compound & space group & theory & result \\
\hline
monoclinic Ba1 Cu1 O3 Y1 & P2₁/c & r2SCAN meta-GGA & calculated smallest valence-to-conduction band separation at the same k-point 3.04 eV \\
Rb2AuBi & Cmcm & HSE06 hybrid DFT & calculated smallest valence-to-conduction band separation at the same k-point 1.34 eV; bandgap calculated with spin–orbit coupling (SOC) 1.29 eV \\